Calculated properties

Within PET-OMat-S (machine-learned potential), intermetallic TaRu3 (space group Pm-3m) is found to have a ΔE_f of -0.18 eV per atom.
ordered TaCoGe0.5Si0.5 (space group Pmc2_1) was studied in DFT (PBEsol), where its ΔE_f equals -0.65 eV per atom.
Na4SeO5 (space group I4) was studied in DFT-LDA (remark: doubtful: it includes the strain energy of another functional's geometry), where its ΔE_f equals -1.63 eV per atom.
NbNi5 (space group C2/m) was studied in DFT (PBEsol), where its ΔE_f equals -0.21 eV per atom.
Ag2Sb2MnSe6 (space group C2/m) was studied in MS0 (remark: doubtful: it includes the strain energy of another functional's geometry), where its ΔE_f equals -0.24 eV per atom.
the gold aluminum selenide AuAlSe2 (space group R-3m) was studied in r²SCAN+SOC, where its ΔE_f equals -0.61 eV per atom.
Mo3HfC2N2 (space group R-3m) was studied in HSE06 hybrid DFT, where its ΔE_f equals -0.20 eV per atom.
Within r2SCAN meta-GGA, ordered Zr0.75Ti0.25Sb (space group P-6m2) (P-6m2 order with 50% unlike pairs) is found to have a ΔE_f of -0.72 eV per atom.